Formula	Symmetry	Theory	Remark	Energy of formation [eV/atom]	measured
IrAsTe	Pca2₁	optB88-vdW	doubtful: it includes the strain energy of another functional's geometry	-0.26	-
ordered Ca₂Ta₀.₅Nb₀.₅N₃	C2	PBEsol	-	-1.32	-
PdY	Cmcm	AM05	-	-0.86	PdY (phase not stated): formation enthalpy -190 kJ/mol (298 K, high temperature calorimetry)
ordered Cs₀.₅K₀.₅ZnP	P-3m1	PBEsol	-	-0.43	-
V₂CP MAX phase	-	MACE-MPA-0 (machine-learned potential)	-	-0.72	-
Ag₃Pd₂	R-3m	HSE06	-	-0.10	-
RuMoTaHf	P4mm	PBEsol+SOC	doubtful: it includes the strain energy of another functional's geometry	-0.36	-
Cs2RbCl3	P-3m1	r2SCAN	-	-2.22	-
Ti₃SiN₂	P6₃/mmc	MS-PBEl	doubtful: it includes the strain energy of another functional's geometry	-1.33	-
Pt₃PdS₄	C2/m	SOGGA	-	-0.16	-
SiCO₄	C222₁	LDA	-	-2.17	-
AgNiMg₂	P4/mmm	vdW-DF-cx	doubtful: it includes the strain energy of another functional's geometry	-0.14	-